DFT results

We ran r2SCAN+rVV10 on a surface Si atom (bonded to O and 2 Si, and to C of the adsorbate; 1.4 Å below the adsorbate-free surface's top heavy atom) beside reacted C2H2 (inserted into a surface Si-Si bond) on dimerized Si(100) (2×1) fully covered by OH/H pairs, one per dimer, with the OH groups in line along one side of the row (areal coverage of 0.85 per square nanometer) (remark: the surface is metastable, as it has a lower form; other products may be lower) and found that its silicon–oxygen bond length is 1.67 Å, its d(Si–Si) is 2.36 Å and its interatomic distance of the Si-C bond (substrate to adsorbate) is 1.87 Å. When a surface Si atom (bonded to O and 2 Ge, and to O of the adsorbate; 1.2 Å below the adsorbate-free surface's top heavy atom) beside adsorbed atomic O on dimerized (100) face of Si0.5Ge0.5, each dimer carrying OH on its silicon atom and H on its germanium atom, with the OH groups zigzagging from side to side along the row (areal coverage of 0.82 per square nanometer) is calculated with r2SCAN+rVV10 (remark: one random arrangement of the alloy; a bond of the surface opens), the silicon–oxygen bond length is 1.64 Å, the smallest bonded Si–Ge distance is 2.37 Å, the longest Si–Ge bond length is 2.44 Å and the interatomic distance of the Si-O bond (substrate to adsorbate) is 1.63 Å.